LDA predicts that ordered NaInAs0.75P0.25 (P1, #1) (remark: doubtful: it includes the strain energy of another functional's geometry) has a ΔH_f of -0.33 eV atom⁻¹.
r2SCAN predicts that YGeNO2 (Imma, #74) has a theoretical band-gap energy of 2.04 eV.
SevenNet-0 (machine-learned potential) gives MnFe2Pt2Pd5 (P4mm, #99) (-2.4% biaxial strain parallel to (001), zero out-of-plane strain) an E_strained − E_unstrained of 19.75 meV per atom and an average in-plane normal stress (+ tensile, − compressive) of -10.67 GPa.
PBEsol gives BaRu2Ge2 (Fddd) (at 1.5 GPa) a cell volume per atom of 20.7 A^3/atom.
SevenNet-l3i5 (machine-learned potential) predicts that SrAu2GeTe4 (I222, #23) (remark: doubtful: it relaxed to a cell whose proportions differ from the given one's by over 8%; without LO-TO splitting) has a highest phonon wavenumber at q = 0 (without LO–TO splitting) of 186 1/cm.
r2SCAN predicts that Tl3WO3F3 (R3) (at 4 GPa) has a m_e* of 0.73 m_e.
HSE06 gives Fe5PtNi2 (I4/mmm, #139) a near-Fermi-level density of states (DOS, window half-width ≈ 0.2 eV) of 0.397 states/eV per atom, a degree of spin polarisation around E_F of -49.22 % and a largest local spin magnetic moment μ_spin of 3.406 Bohr magnetons.
HSE06 predicts that BaSr2MgP2O (I4mm) has a ΔH_f of -1.41 eV atom⁻¹.